DFT results

crystal, space group, system, method, result
Mg3Rh4Al(211) slab, Im-3m, -, r2SCAN, surface energy 2.1 J/m²
SrInGaAs2, P6_3mc, -, r2SCAN, volume 26 Å³ per atom
Ta2MoTc2, Cmmm, -, "phonons alone in r²SCAN, at 300 K", mean free path of electrons at 300 K in r2SCAN 33.9 nm
Re2RhB, Cmcm, (021) surface, r2SCAN, surface energy 2.9 J/m²
Ta9W, Cmme, -, r2SCAN, formation energy 0.0 eV per atom
Pd2RhSe4, R-3m, -, rev-vdW-DF2, volume 19 Å³ per atom
IrB, P63mc, -, HSE06, computed band gap 0.0 eV
Os2TiAl, P4/mmm, -, r2SCAN, volume 14 Å³ per atom